| formula | symmetry | system | theory | result |
|---|---|---|---|---|
| CsRbZrTe3 | P21/c | temperature: 300 | r²SCAN | lattice thermal conductivity κL in the c direction at 300 K from the phonon BTE with the r2SCAN functional 0.77 W/m·K |
| (001) MgPtO3 surface | C2/m | - | r²SCAN | ionization energy 7.74 eV |